Calculations on Co2GaAl in P4/mmm with DFT (r2SCAN) yield a calculated VBM–CBM gap of 0.0 eV.
Calculations on the (101) face of HfVTc in Imma with DFT (r2SCAN) yield a surface formation energy of 3.0 J/m².
With DFT (r2SCAN), we obtain for lithium aluminum selenide (LiAlSe2) in I-42d a B_0 of 41 GPa.
With DFT (r2SCAN), we obtain for the (010) face of ZnBeGe2N4 in Pc an ionization energy of 5.7 eV.
With DFT-PBEsol, we obtain for SrPdSb in Pnma a volume per atom of 24 A^3/atom.
With DFT (r2SCAN), we obtain for CuAlTeS in I212121 an enthalpy of formation of -0.6 eV/atom.
Calculations on the (211) face of A15 Mo3Ir with DFT (r2SCAN) yield a vacuum work function of 4.5 eV.
Calculations on Ba2In7 in P-3m1 with DFT (r2SCAN) yield a net magnetic moment μ of 0.0 Bohr magnetons per atom.
With DFT (r2SCAN), we obtain for La11Mg9Ag4 in Cmmm (remark: the magnetic order is undecided) a largest site-resolved magnetic moment of 0.06 Bohr magnetons, a μ_0M_s of 0.01 T and a modulus of the electron spin polarization P(E_F) of 0.00 %.
With DFT-PBEsol, we obtain for ZrNb2C2 in C2/c a D_calc of 7.38 g/cm³, a formation energy ΔE_cp relative to the most competing phases of 61 meV per atom and a Fermi-level density of states of 0.48 per eV per atom.
Calculations on cesium hydrogen monofluorophosphate (CsHPO3F) in P-1 with DFT (r2SCAN) yield a modulus of rigidity of 6 GPa and a Young's modulus E of 17 GPa.
Calculations on Ti6PtAu in Pm-3 (u: 4.6, double counting: fixed, bands: r2scan, kelvin: 600) with r2SCAN+DMFT at 600 K with U = 4.6 eV and a fixed double counting yield a spectral weight on magnetic ions normalised to the total at the poorer edge of the DMFT energy gap, assigned 0 if there is no gap or a broad band sets it of 0.00 %.
Calculations on barium oxide (BaO) in P63/mmc with r2SCAN+rVV10 yield a volume per atom of 25 A^3/atom.
With r2SCAN+rVV10, we obtain for K3Ag3Bi2 in R-3m a D_calc of 5.75 g/cm³, a formation energy ΔE_cp relative to the most competing phases of 6 meV per atom and an E_coh of 2.48 eV/atom.
Calculations on SrSiN2 in P21/c with r2SCAN+rVV10 yield a D_calc of 4.38 g/cm³, a formation energy ΔE_cp relative to the most competing phases of -93 meV per atom and an E_coh of 5.55 eV/atom.
Calculations on ilmenite-type lithium metaarsenate in R-3 with AFQMC on cohesion (with the RPA's size correction) yield an E_coh (AFQMC) of 4.372 eV/atom and a relative correlation contribution to the cohesive energy of 50 %.
With hybrid DFT (HSE06), we obtain for Sc3InS6 in R3 a calculated smallest direct band-gap energy E_g,dir of 2.83 eV.
With DFT (r2SCAN), we obtain for chromium gallium carbide (Cr2GaC) in P63/mmc a largest site-resolved magnetic moment of 1.84 Bohr magnetons, a μ_0M_s of 0.00 T, a modulus of the electron spin polarization P(E_F) of 0.00 % and a ferromagnetic stabilization energy relative to the lowest competing magnetic order of -102 meV per magnetic atom.
With r2SCAN+rVV10, we obtain for the (11-23) face of Hg5Te4S in R3m a surface formation energy of 0.3 J/m².
Calculations on CaGeTe2 in Pm with r2SCAN+rVV10 yield a calculated smallest direct band-gap energy E_g,dir of 1.18 eV.
With r2SCANh, we obtain for Bi2NiO6 in P42/mnm a volume per atom of 12 A^3/atom.
Calculations on NbNi2Se3 in P21/m with DFT (r2SCAN) yield a net magnetic moment μ of 0.0 Bohr magnetons per atom.
Calculations on corderoite (Hg3S2Cl2) with derived from G₀W₀@HSE06 yield a G₀W₀ quasiparticle gap opening relative to HSE06 of 0.74 eV.
With DFT (r2SCAN), we obtain for Mn13Ge2 in P-1 a net magnetic moment μ of 0.0 Bohr magnetons per atom.
Calculations on Zr2Ir6B in Fm-3m with the RPA on formation and cohesion (on r2SCAN's orbitals) yield a RPA cohesive energy of 7.62 eV/atom.
Calculations on BaPtH4 in Immm with DFT (r2SCAN) yield a net magnetic moment μ of 0.0 Bohr magnetons per atom.
Calculations on In2AsP in P-4m2 with DFT (r2SCAN) yield a modulus of rigidity of 31 GPa and a Young's modulus E of 81 GPa.
With r2SCAN+rVV10, we obtain for Cd2MnTe3 in P3m1 a D_calc of 5.50 g/cm³, a formation energy ΔE_cp relative to the most competing phases of 15 meV per atom and an E_coh of 2.79 eV/atom.
With DFT (r2SCAN), we obtain for hexagonal YGaO3 in P63cm a modulus of rigidity of 80 GPa and a Young's modulus E of 208 GPa.
Calculations on dicobalt germanide (Co2Ge) in Pnma with PBEsol+DMFT at 600 K with a fixed double counting, paramagnetic yield a DMFT-calculated electronic gap of the paramagnet of 0.0 eV, a DMFT mass renormalization of 1.71, an electronic specific heat coefficient γ per formula unit from dynamical mean-field theory of 20.4 mJ/(mol K²), a maximum DMFT instantaneous local moment √⟨m_z²⟩ of 1.45 Bohr magnetons and a largest long-lived local moment of the paramagnet along a single axis from dynamical mean-field theory of 0.38 Bohr magnetons. When Co2Ge (hexagonal, P63/mmc) is measured, the band gap is 0 eV (metallic, no gap).
With r2SCAN+DMFT at 600 K with a fixed double counting, paramagnetic, we obtain for TiNb5C4 in R-3m (double counting: fixed, bands: r2scan, kelvin: 600) a DMFT-calculated electronic gap of the paramagnet of 0.0 eV, a DMFT mass renormalization of 1.07, an electronic specific heat coefficient γ per formula unit from dynamical mean-field theory of 9.0 mJ/(mol K²), a long-time local moment from DMFT of 0.07 Bohr magnetons and an instantaneous local moment from dynamical mean-field theory of 1.665 Bohr magnetons.
Calculations on KMn3O6 in C2/m with r2SCAN+U yield a net magnetic moment μ of 0.0 Bohr magnetons per atom.